Computed values

r2SCAN run on orthorhombic LuTc₄Ge₂ (Cmmm, no. 65) finished: nearest neighbours (Ge–Ge) = 2.44 Å, nearest neighbours (Tc–Tc) = 2.52 Å, nearest neighbours (Lu–Ge) = 3.13 Å
r2SCAN run on Na2ZnCl2F2 (C2/m) finished: nearest neighbours (Zn–F) = 1.93 Å, nearest neighbours (Na–F) = 2.26 Å, nearest neighbours (Zn–Cl) = 2.53 Å
r2SCAN run on monoclinic CaMn₃P₂ (C2/m, no. 12) finished: nearest neighbours (Mn–P) = 2.35 Å, nearest neighbours (Ca–P) = 2.93 Å
r2SCAN+U+rVV10 run on Fr2MnBr4 (P21/m) finished: nearest neighbours (Mn–Br) = 2.49 Å, nearest neighbours (Fr–Br) = 3.61 Å
r2SCAN+rVV10 run on KInP (C2/m) finished: nearest neighbours (In–P) = 2.63 Å, nearest neighbours (K–P) = 3.24 Å
r2SCAN run on tetragonal NbNiGe₂ (P4/nmm, no. 129) finished: nearest neighbours (Ni–Ge) = 2.37 Å, nearest neighbours (Ge–Ge) = 2.59 Å, nearest neighbours (Nb–Ge) = 2.73 Å
r2SCAN+rVV10 run on SbTe2 (Cmce) finished: nearest neighbours (Sb–Te) = 3.04 Å
r2SCAN run on YIr4Ge6 (I-42m) finished: nearest neighbours (Ir–Ge) = 2.40 Å, nearest neighbours (Y–Ir) = 3.02 Å
r2SCAN run on Sc2Mg3Al3 (Pm) finished: nearest neighbours (Mg–Al) = 2.93 Å, nearest neighbours (Mg–Mg) = 2.95 Å, nearest neighbours (Sc–Al) = 2.95 Å
r2SCAN run on tetragonal Y₂CoZn (P4/mmm, no. 123) finished: nearest neighbours (Y–Co) = 2.95 Å, nearest neighbours (Y–Zn) = 3.09 Å
r2SCAN+rVV10 run on rhombohedral RbNaIn₂I₆ (R3, no. 146) finished: nearest neighbours (In–I) = 2.93 Å, nearest neighbours (Na–I) = 3.30 Å, nearest neighbours (Rb–I) = 3.55 Å
r2SCAN run on LaV2O6(IO3) (Pbcm) finished: nearest neighbours (V–O) = 1.64 Å, nearest neighbours (I–O) = 1.79 Å, nearest neighbours (La–O) = 2.43 Å
r2SCAN run on orthorhombic Nb₂Zn₂Al (Cmmm, no. 65) finished: nearest neighbours (Zn–Zn) = 2.46 Å, nearest neighbours (Zn–Al) = 2.58 Å, nearest neighbours (Nb–Nb) = 2.72 Å
r2SCAN run on LaMoBO6 (P21) finished: nearest neighbours (B–O) = 1.33 Å, nearest neighbours (Mo–O) = 1.75 Å, nearest neighbours (La–O) = 2.44 Å
r2SCAN run on monoclinic NaLi₂Nb₃N₆ (C2/m, no. 12) finished: nearest neighbours (Nb–N) = 2.03 Å, nearest neighbours (Li–N) = 2.31 Å, nearest neighbours (Na–N) = 2.38 Å
r2SCAN+U run on tetragonal K₂CoNpO₆ (I4/mmm, no. 139) finished: nearest neighbours (Co–O) = 1.83 Å, nearest neighbours (Np–O) = 1.86 Å, nearest neighbours (K–O) = 2.81 Å